## Ni2Te (space group P6_3/mmc, #194)
r²SCAN results
ΔE_f: 0.09 eV per atom

## Cs2Tl8LuAl9Ge10O40 (space group P-4)
HSE results
ΔE_f: -2.11 eV per atom

## In2TiSe5 (space group C2/m)
r²SCAN results
ΔE_f: -0.84 eV per atom

## Nb3YS6 (space group P6_322, #182)
r2SCAN+rVV10 results
ΔE_f: -1.66 eV per atom